compound  system  theory  remark  result
C2H2 adsorbed on Ru(0001)  -  rev-vdW-DF2  this method missed its lab check on binding energies  harmonic Gibbs free energy of adsorption at 10 Pa and 200 °C -2.00 eV; harmonic Gibbs free energy of adsorption at 10 Pa and 300 °C -1.75 eV; harmonic Gibbs free energy of adsorption at 10 Pa and 400 °C -1.49 eV
Gd/Nb co-substituted Pca2₁ HfO2 (Gd on 12.5% of cation sites, Nb on 12.5% of cation sites)  zero external stress, single Hf24Gd4Nb4O64 SQS cell, lowest-lying free (unconstrained) switching path found, 32-f.u. cell  r²SCAN+rVV10  4f levels left out  transition-state volume per cation 34.10 Å3; calculated energy band gap (at the transition state) 3.54 eV
bare amorphous InGaZnO4  C atom (bonded to 3 C and Pt) of intact adsorbed Pt(MeCp)Me3, coverage 0.86 per nm²  PBEsol ΔSCF on r²SCAN+rVV10 geometries  not checked against measurements; one small patch, and a learned potential made the glass  core-level C 1s binding-energy shift (relative to C bonded to 3 C and Pt in gaseous Pt(MeCp)Me3) 0.39 eV
Ge in place of one Si atom 2.7 Å below the Si-terminated IrSi(011) surface  axes b < a < c  rev-vdW-DF2  this method missed its lab check on pure metals  Ge_Si defect formation energy with chemical potentials from solid Ge and solid Si 0.84 eV; segregation energy E_seg with respect to the same type of site at a depth of 4.5 Å (negative if this site is favoured) 0.04 eV
CH4 adsorbed on the clean NiAl(110) surface  undissociated, 1.08 molecules/nm²  vdW-DF2  the same calculation in r2SCAN+rVV10 missed its lab check  binding energy to the surface (negative if bound) -0.12 eV
Ti(NH2)(HI)* → Ti(NH2)* + HI* on N/Ti-terminated TiN(100)  -  r²SCAN+rVV10//rev-vdW-DF2  this method puts whole depositions too far uphill  reaction energy with each species adsorbed separately 0.58 eV
gas-phase ion-pair formation e⁻ + SnH(OMe)2 → Sn(OMe)2⁺ (rearranged) + H⁻ + e⁻  -  B2GP-PLYP-D3(BJ)//ωB97X-D3(BJ)  not checked against measurements  thermochemical threshold at 0 K 8.60 eV
F⁻ attack on SiH3-OH with Si–O bond breaking in aqueous medium  3 additional explicit H₂O, etchant at 1 mol L⁻¹, associative reaction path  ωB97M-V/C-PCM//B3LYP-D4  this method missed its lab check  Gibbs free energy of the reactant complex relative to the separated reactants at 25 °C 17.7 kJ mol⁻¹; Gibbs energy of activation Δ‡G for TS1 measured from the isolated reactants (formation of the Si-F bond, 25 °C) 36.9 kJ mol⁻¹; Gibbs free energy of the intermediate (adduct) relative to the separated reactants at 25 °C 20.8 kJ mol⁻¹; Gibbs energy ΔG of the post-reactive complex relative to the reactants at infinite separation (25 °C) 21.5 kJ mol⁻¹